r2SCAN+rVV10 run on a shorted capacitor of tetragonal (P4mm) BaTiO3 (001) between Fe(001) electrodes, 17 cation planes thick, ending in TiO2, bcc Fe strained to fit the film, abrupt single-domain model, planes counted from the interface that the polarization points away from (remark: not checked against measurements) finished: layer-resolved density of states at EF for cation layer 13 = 0.098 per eV per cation, layer-resolved density of states at EF for cation layer 14 = 0.0012 per eV per cation, layer-resolved density of states at EF for cation layer 15 = 0.071 per eV per cation, layer-resolved density of states at EF for cation layer 16 = 0.0028 per eV per cation, layer-resolved density of states at EF for cation layer 17 = 0.19 per eV per cation
r2SCAN+rVV10 run on SrRuO3/t-BaTiO3 (P4mm)/SrRuO3 (001) junction with RuO2-terminated electrodes at zero bias (short circuit), 17 cation planes thick, ending in BaO, cubic perovskite SrRuO3 strained to fit the film, abrupt single-domain model, with La in place of all the outermost cations at its top interface, polarized away from the top interface, planes counted from the interface that the polarization points away from (remark: not checked against measurements) finished: layer-resolved density of states at EF for cation layer 13 = 2.2e-05 per eV per cation, layer-resolved density of states at EF for cation layer 14 = 0.0037 per eV per cation, layer-resolved density of states at EF for cation layer 15 = 0.00081 per eV per cation, layer-resolved density of states at EF for cation layer 16 = 0.056 per eV per cation, layer-resolved density of states at EF for cation layer 17 = 0.026 per eV per cation
r2SCAN+rVV10 run on SrRuO3/t-PbTiO3 (P4mm)/SrRuO3 (001) junction with SrO-terminated electrodes at zero bias (short circuit), 17 cation planes thick, ending in TiO2, cubic perovskite SrRuO3 strained to fit the film, abrupt single-domain model, with Al in place of all the outermost cations at its top interface, polarized toward the top interface, planes counted from the interface that the polarization points away from (remark: not checked against measurements) finished: layer-resolved density of states at EF for cation layer 13 = 1.7e-05 per eV per cation, layer-resolved density of states at EF for cation layer 14 = 7.9e-05 per eV per cation, layer-resolved density of states at EF for cation layer 15 = 0.00077 per eV per cation, layer-resolved density of states at EF for cation layer 16 = 0.0029 per eV per cation, layer-resolved density of states at EF for cation layer 17 = 0.00055 per eV per cation
r2SCAN+rVV10 run on metal-ferroelectric-metal stack of (001)-oriented P4mm BaTiO3 and Al(001) electrodes at zero bias, 17 cation planes thick, ending in TiO2, fcc Al strained to fit the film, abrupt single-domain model, planes counted from the interface that the polarization points away from (remark: not checked against measurements) finished: layer-resolved density of states at EF for cation layer 13 = 0.49 per eV per cation, layer-resolved density of states at EF for cation layer 14 = 0.0073 per eV per cation, layer-resolved density of states at EF for cation layer 15 = 0.55 per eV per cation, layer-resolved density of states at EF for cation layer 16 = 0.015 per eV per cation, layer-resolved density of states at EF for cation layer 17 = 0.85 per eV per cation
r2SCAN+rVV10 run on short-circuited capacitor of tetragonal P4mm BaTiO3(001) with Ir-terminated IrAl(001) electrodes, 16 cation planes thick, ending in TiO2 below and BaO above, CsCl-type IrAl strained to fit the film, abrupt single-domain model, polarized away from the top interface, planes counted from the interface that the polarization points away from (remark: not checked against measurements; the electrode is strained by up to 6.2%) finished: layer-resolved density of states at EF for cation layer 13 = 0.0038 per eV per cation, layer-resolved density of states at EF for cation layer 14 = 0.34 per eV per cation, layer-resolved density of states at EF for cation layer 15 = 0.0095 per eV per cation, layer-resolved density of states at EF for cation layer 16 = 0.34 per eV per cation
r2SCAN+rVV10 run on short-circuited capacitor of tetragonal P4mm BaTiO3(001) with Rh-terminated RhAl(001) electrodes, 16 cation planes thick, ending in TiO2 below and BaO above, CsCl-type RhAl strained to fit the film, abrupt single-domain model, polarized toward the top interface, reached by spontaneous reversal from the opposite polarity, planes counted from the interface that the polarization points away from (remark: not checked against measurements; the electrode is strained by up to 5.7%) finished: layer-resolved density of states at EF for cation layer 13 = 0.00098 per eV per cation, layer-resolved density of states at EF for cation layer 14 = 0.00048 per eV per cation, layer-resolved density of states at EF for cation layer 15 = 0.016 per eV per cation, layer-resolved density of states at EF for cation layer 16 = 0.054 per eV per cation
r2SCAN+rVV10 run on a shorted capacitor of tetragonal (P4mm) BaTiO3 (001) between Rh(001) electrodes, 17 cation planes thick, ending in BaO, fcc Rh strained to fit the film, abrupt single-domain model, planes counted from the interface that the polarization points away from (remark: not checked against measurements) finished: layer-resolved density of states at EF for cation layer 13 = 2.4e-06 per eV per cation, layer-resolved density of states at EF for cation layer 14 = 0.00060 per eV per cation, layer-resolved density of states at EF for cation layer 15 = 0.00014 per eV per cation, layer-resolved density of states at EF for cation layer 16 = 0.011 per eV per cation, layer-resolved density of states at EF for cation layer 17 = 0.016 per eV per cation
r2SCAN+rVV10 run on metal-ferroelectric-metal stack of (001)-oriented P4mm PbTiO3 and Pt(001) electrodes at zero bias, 17 cation planes thick, ending in TiO2, fcc Pt strained to fit the film, abrupt single-domain model, with Sn in place of all the outermost cations at its top interface, polarized away from the top interface, planes counted from the interface that the polarization points away from (remark: not checked against measurements) finished: layer-resolved density of states at EF for cation layer 13 = 0.00070 per eV per cation, layer-resolved density of states at EF for cation layer 14 = 0.00077 per eV per cation, layer-resolved density of states at EF for cation layer 15 = 0.022 per eV per cation, layer-resolved density of states at EF for cation layer 16 = 0.042 per eV per cation, layer-resolved density of states at EF for cation layer 17 = 0.29 per eV per cation